| compound | case | theory | remark | result |
|---|---|---|---|---|
| the reaction CH3CH(CH3)OH* → CH3CH(CH2)OH* + H* on Mo(110) precovered with 3.6 PF3 per nm² | 1.12 nm² cell | optB88-vdW//rev-vdW-DF2 | the same calculation in rev-vdW-DF2 missed its lab check on clean surfaces' barriers | reaction barrier measured from the adsorbed reactant 0.71 eV; transition-state destabilisation relative to the clean surface, both energies referenced to the gas (positive = less stable) -0.52 eV |
| reaction Ni(dmap)2* → Ni(CH3N(CH3)CH2C(CH3)O)(dmap)* + H* on Ni/Si-terminated NiSi(111) precovered with 2.6 N(CH3)2 per nm² | 1.54 nm² cell, dmap: 1-dimethylamino-2-propoxide | harmonic transition-state theory on r2SCAN+rVV10//rev-vdW-DF2 | the same calculation in rev-vdW-DF2 missed its lab check on clean surfaces' barriers; the layer rearranges into a higher form than its reference, and a lower one may exist; a lower path, on which other bonds change too, may exist; any barrier to entering the layer is left out; may be too fast, as any rise to the separated fragments isn't counted | log10 of the reactive sticking probability at 300 °C, assuming no blocking by the layer 0.0 |